First-principles data

manganese germanide MnGe (space group P2₁3), at 15 GPa
functional: DFT (PBEsol)
lowest optical phonon at the zone centre (negative if imaginary): 155.1 cm⁻¹

Au3In (space group Pmmn)
functional: hybrid DFT (HSE06)
lowest optical phonon at the zone centre (negative if imaginary): 46.92 cm⁻¹